1. monoclinic HfO₂(-111) fluorinated to 18.3 F atoms/nm², surface Hf atom (bonded to 3 O and 4 F, and to O of the adsorbate; 2.1 Å below the adsorbate-free surface's top heavy atom) beside intact adsorbed CF3COOH, coverage 0.76 per nm²: HSE06 ΔSCF on r2SCAN+rVV10 geometries (remark: its lab check passed, but had no case like this; the surface is metastable, as it has a lower form; a bond of the surface opens; less sure for a transition metal in a compound) Hf 4f7/2 binding energy shift relative to the substrate peak 1.13 eV